Computed values

compound & system & theory & remark & orders of magnitude in uptake-rate ratio, Ru(0001) over hydroxylated Si3N4, at 150 °C \\
\hline
bare Ru(0001) versus β-Si3N4(0001) with 6.0 OH and 6.0 NH per nm² & initial uptake of tricarbonyl(trimethylenemethane)ruthenium with no inhibitor, precursor at 10 Pa & transition-state theory on rev-vdW-DF2//r²SCAN+rVV10 (no better than guessing on published processes) & this method missed its lab check on sticking probabilities; first steps on ideal surfaces, not a film's selectivity; the slab has a lower form; this approach missed its lab check on selectivity; uptake on Ru(0001) may be too high; uptake on hydroxylated Si3N4 may be too low & 15.1 \\